Computed values

HSE06-D3(BJ) on r2SCAN+rVV10 geometries gives a single O2 molecule on freestanding graphene with a pore formed by removing one six-carbon ring and substituting N for the 6 edge atoms (at the physisorption minimum) a magnetic moment from the integrated net spin density of 2 μ_B. HSE06 predicts that a vacancy on an outer site of N in free-standing monolayer MoSi2N4 (remark: such sites, shapes and spins missed their lab check) has a total magnetic moment (spin only) in charge state +1 of 0.0 μ_B, a total magnetic moment (spin only) in charge state 0 of 1 μ_B and a total magnetic moment (spin only) in charge state -1 of 0.0 μ_B. HSE06 predicts that chromium atom replacing tungsten in a free-standing 2H-WSe2 monolayer (remark: such sites, shapes and spins missed their lab check) has a total magnetic moment (spin only) in charge state -2 of 2 μ_B, a minimum Cr–Se distance for defect charge -2 of 2.46 Å and a net atomic charge of Cr from Bader analysis, charge state -2 of 1.14 e. HSE06 predicts that Sb-for-Sn substitution in a freestanding 1T-phase SnS2 monolayer (remark: such sites, shapes and spins missed their lab check) has a total magnetic moment (spin only) in charge state +1 of 0.0 μ_B, a minimum Sb–S distance for defect charge +1 of 2.51 Å, a net atomic charge of Sb from Bader analysis, charge state +1 of 1.80 e, a total magnetic moment (spin only) in charge state 0 of 1 μ_B, a minimum Sb–S distance for defect charge 0 of 2.61 Å and a net atomic charge of Sb from Bader analysis, charge state 0 of 1.54 e. HSE06+D3(BJ) gives an O vacancy near the interface of a-HfO2 on ML WSe2 (layer: amorphous HfO2, distance from interface 2: 4.2 Å, bonded atoms: 3 Hf) (remark: one site in one model) a net magnetic moment (spin only) in charge state 0 of 0.00 μ_B and a nearest Hf–Hf spacing across the vacancy for q = 0 of 3.17 Å. HSE06 predicts that an O vacancy with added N near the interface of amorphous Al2O3 on amorphous InGaZn4O7 (0.2 Å into the amorphous Al2O3 from interface 1) (remark: one site in one model) has a net magnetic moment (spin only) in charge state +1 of 0.00 μ_B, a length of the shortest bond formed by the N atom, with O, charge state +1 of 1.528 Å and a net atomic charge on the N atom from IAO population analysis, charge state +1 of -0.75 e. HSE06 predicts that an O vacancy with 2 N in place of 2 O beside it near the interface of amorphous Al2O3 on amorphous InGa3Zn2O8 (depth in a-InGa3Zn2O8 = 0.3 Å, relative to interface 1) (remark: one site in one model) has a net magnetic moment (spin only) in charge state 0 of 0.00 μ_B. HSE06 gives hydrogen atom replacing selenium in a free-standing 2H-MoSe2 monolayer (remark: such sites, shapes and spins missed their lab check) a total magnetic moment (spin only) in charge state -1 of 2 μ_B, a minimum H–Mo distance for defect charge -1 of 2.04 Å and a net atomic charge of H from Bader analysis, charge state -1 of -0.40 e. HSE06 gives defect complex of an oxygen vacancy and an added hydrogen atom near the a-HfO2/a-InGaZn4O7 heterointerface (depth in a-InGaZn4O7 = 6.7 Å, relative to interface 1) (remark: one site in one model; the passivant doesn't stay bonded at the defect; its depth differs with its charge) a net magnetic moment (spin only) in charge state +3 of 0.00 μ_B, a length of the shortest bond formed by the H atom, with O, charge state +3 of 0.972 Å and a net atomic charge on the H atom from IAO population analysis, charge state +3 of 0.38 e. HSE06 gives interstitial H at the interfaces of Si3N4 on both polar surfaces of GaN (defect bound to 1 N at q = +1 and to 1 Si at q = -1, located in amorphous Si3N4 1.8 Å from interface 2 with N-polar (000-1) GaN) (remark: one site in one model) a net magnetic moment (spin only) in charge state +1 of 0.00 μ_B, a length of the shortest bond formed by the H atom, with N, charge state +1 of 1.012 Å and a net atomic charge on the H atom from IAO population analysis, charge state +1 of 0.31 e. r²SCAN gives an interstitial Na atom in a-SiOₓ (x = 1.75) (q = +1 e, averaged over the simulation cells) (remark: the glass is a bond-switching model) a total spin magnetic moment at the top of the migration barrier of 0 μ_B, a distance between Na and the closest neighboring atom in the activated state of migration of 2.30 Å and an E_strain(TS) of the amorphous host, migration of 0.41 eV. HSE06 predicts that a Ga vacancy with added 3 H near the interface of amorphous SiO2 on amorphous InGaZnO4 (model 2) (depth in a-InGaZnO4 = 2.4 Å, relative to interface 1) (remark: one site in one model) has a net magnetic moment (spin only) in charge state 0 of 0.00 μ_B.